DFT results

According to PBEsol on HSE06 geometries, a Cu-on-Si substitution (Cu_Si) in 4H-SiC (4H polytype, charge -2, spin 1/2, on the hexagonal site of Si, about Cs symmetry, nucleus: Si with 4 C at 1.82 to 1.90 Å, 3.08 Å from the atom with the most spin, mean of 4 alike) has a Voronoi spin population of the atom of 0.004 electrons.